First-principles data

According to DD-r2SCAN + one-dimensional multiphonon theory with HSE06 coupling, a magnesium–fluorine defect pair (Mg_Si–Fᵢ) in 4H-silicon carbide in P6₃mc, #186 (h configuration on the Si sublattice, M(q = -2) = 1 μ_B, M(q = -3) = 0 μ_B) (remark: one charge is never the lowest (negative U); the pair isn't bound at some charges; such values missed their lab check badly, and real capture can be far faster) has a direct multiphonon electron capture cross-section at 300 K, charge state -2 of 1.2e-20 cm². According to HISS + one-dimensional multiphonon theory with HSE06 coupling, a magnesium–vacancy defect pair (MgSi–VO) in quartz (silica) in P3₂21, #154 (spin-polarized, total moment 0 μB at charge state 0 and 1 μB at charge state -1, not the lowest-energy structure but a metastable one at charge state -1) (remark: one vibration describes it poorly; from an extrapolated curve; such values missed their lab check badly, and real capture can be far faster) has a direct multiphonon electron capture cross-section at 300 K, charge state 0 of 2.4e-18 cm². At the DD-r2SCAN + one-dimensional multiphonon theory with HSE06 coupling level, B on C's site next to a vacancy of C in C in Fd-3m (net spin 1 μB at charge -2 and 0 μB at charge -3) (remark: the pair isn't bound at some charges; an unsure charge correction; the repulsion is overstated; such values missed their lab check badly, and real capture can be far faster) shows a direct multiphonon electron capture cross-section at 300 K, charge state -2 of 1.3e-21 cm². According to HISS + one-dimensional multiphonon theory with HSE06 coupling, aluminum-site vanadium in rhombohedral perovskite LAO (total magnetic moment 1 μB for q = +1 and 2 μB for q = 0) (remark: the carrier changes its orbital on the way; from an extrapolated curve; depends on where the coupling is taken; such values missed their lab check badly, and real capture can be far faster) has a direct nonradiative multiphonon hole capture cross section at T = 300 K, initial charge state 0 of 1.2e-21 cm².